DFT results

According to hybrid DFT (HSE06), a tetragonal HgLiFrSe2(100) slab (space group I-4m2, tetragonal) (6.6 Å film) has a VBM depth below vacuum of 4.90 eV.